Simulation summary

When CaSn in Cmcm, No. 63 is calculated with anisotropic Eliashberg theory in PBEsol, the Tc (aniso. Eliashberg) is 0.2 K.

When Li12SrHg in Fm-3c is calculated with r2SCAN, the net magnetization is 0.0 μ_B/atom.

When BaCaPd₄ in F4̄3m, No. 216 is calculated with r2SCAN, the cell volume per atom is 20 Å3/atom.

We ran rev-vdW-DF2 on K₅Sn₂Bi₂H₃ in P3m1, No. 156 and found that its formation enthalpy is -0.3 eV per atom.

We ran r2SCAN, of the electrons alone, at long wavelengths on TbVO4 in I41/amd and found that its optical refractive index is 1.996 and its double refraction is 0.193.

When Lu₃In₂Ga₇O₁₈ in Cm, No. 8 is calculated with r2SCAN, the formation enthalpy is -2.5 eV per atom.

When Ca4Ga3Si5 in Pmm2 is calculated with r2SCAN, the net magnetization is 0.0 μ_B/atom.

When Li2CdSiO4 in Pmn21 is calculated with r2SCAN, the net magnetization is 0.0 μ_B/atom.

We ran r2SCAN+D4 on BiAlTe in P3m1, No. 156 and found that its cell volume per atom is 35 Å3/atom.

We ran r2SCAN, from the optical spectrum on TiSeCl in Pmmn and found that its intraband plasma energy ħω_p is 3.37 eV.

We ran HSE06 on Li₂SiN₂ in P3̄m1, No. 164 and found that its net magnetization is 0.0 μ_B/atom.

When La₅DyAl₂ in P2₁/m, No. 11 is calculated with r2SCAN (remark: 4f levels left out), the calculated electronic band gap is 0.0 eV.

When CuInGeSiAs₄ in I4̄, No. 82 is calculated with the Wannier-Mott model (on r2SCAN's masses and permittivity), the exciton radius in the hydrogenic Wannier-Mott model is 291.4 Å and the excitonic binding energy EB from the Mott–Wannier model is 0.002 eV.

We ran r2SCAN on LuBi2S4Cl in C2/m and found that its net magnetization is 0.0 μ_B/atom.

We ran HSE06 on Tl₂HgS₂ in P2₁/c, No. 14 and found that its calculated smallest direct gap is 2.03 eV and its calculated band gap in the presence of spin-orbit coupling is 1.46 eV.

When CaZn₂As₂ in P3̄m1, No. 164 is calculated with r2SCAN+rVV10, the net magnetization is 0.0 μ_B/atom.